Calculated properties

Q: What does r2SCAN+rVV10 give for Mn$_2$TeS (Pmn2$_1$)?
A: The bulk modulus is 39 GPa.

Task: estimate the DFT (r2SCAN) result for NiIrSi (Pnma).
Answer: bulk modulus 270 GPa

Q: What does r2SCAN+rVV10 give for RhAsSe (P2$_1$3)?
A: The bulk modulus is 149 GPa.

Task: estimate the DFT (r2SCAN) result for CsSi$_8$H (P2$_1$/m).
Answer: bulk modulus 51 GPa

Task: estimate the DFT (r2SCAN) result for lanthanum disilicate (Pnma).
Answer: bulk modulus 105 GPa

Task: estimate the DFT (r2SCAN) result for LuN (Fm-3m).
Answer: bulk modulus 186 GPa

Task: estimate the DFT (r2SCAN) result for ScMnPd2Sb2 (P-4m2).
Answer: bulk modulus 104 GPa

Task: estimate the DFT (PBEsol) result for Sc$_2$O (Fd-3m).
Answer: bulk modulus 109 GPa

Task: estimate the r2SCAN+D4 result for MgHfTe$_2$Br$_2$ (P-3m1).
Answer: bulk modulus 20 GPa

Q: What does r2SCAN+rVV10 give for RbKSi$_6$As$_6$ (Cm)?
A: The bulk modulus is 30 GPa.

Q: What does DFT (r2SCAN) give for BaOsIrB2 (Fdd2)?
A: The bulk modulus is 163 GPa.

Q: What does r2SCAN+U give for Rb$_2$Ni$_3$SbO$_8$ (P-1)?
A: The bulk modulus is 78 GPa.